Computed values

reaction Mo(PhEt)2* → Mo(cyclo[C(CHCH3)CHCHCHCHCH])(PhEt)* + H* on Mo(110) precovered with 9.1 NH per nm², 1.75 nm² cell, PhEt: ethylbenzene by optB88-vdW//rev-vdW-DF2 (remark: the same calculation in rev-vdW-DF2 missed its lab check on clean surfaces' barriers; the layer rearranges into a higher form than its reference, and a lower one may exist; it binds differently on the clean surface) => ΔΔE_TS (covered − clean, each vs. gas phase) 1.42 eV
bond cleavage in CH3OH* yielding CH3O* and H* on the (0001) facet of Ru after preadsorption of 1.9 C5H4Et per nm², slab area 1.59 × 10⁻¹⁴ cm² per cell by RPBE//rev-vdW-DF2 (remark: it binds differently on the clean surface; the clean surface's cell may differ in width) => ΔΔE_TS (covered − clean, each vs. gas phase) 0.41 eV